DFT results

Compound  Case  Method  Remark  Result
atomic Br adsorbed on Si-terminated ZrSi2(021) (axes c < a < b)  -  rev-vdW-DF2  -  shortest bond from adsorbate Br to surface Si 2.37 Å; shortest bond from adsorbate Br to surface Zr 2.83 Å
HBr on the bare p(2×2)-reconstructed Si(100) surface with buckled dimers  coverage 0.85 per nm², reacted: split into Br (on Si) and H (on Si), 1 Br-H bond opened  r²SCAN+rVV10  -  shortest bond from adsorbate Br to surface Si 2.25 Å; shortest bond from adsorbate H to surface Si 1.49 Å
atomic Br adsorbed on Si-terminated C54-TiSi2(111) precovered with 18.4 Si per nm²  1.36 nm² cell  rev-vdW-DF2  the surface itself rearranges; the layer rearranges into a lower form than its reference; an adsorbed state may be short-lived; the layer is metastable  shortest bond from adsorbate Br to surface Si 2.27 Å
atomic Br adsorbed on Si-terminated tetragonal MoSi2(112) precovered with 12.1 O per nm²  1.24 nm² cell  rev-vdW-DF2  the surface itself rearranges; the layer has a lower arrangement that the search missed; may include a further rebuilding of the surface  shortest bond from adsorbate Br to surface Si 2.25 Å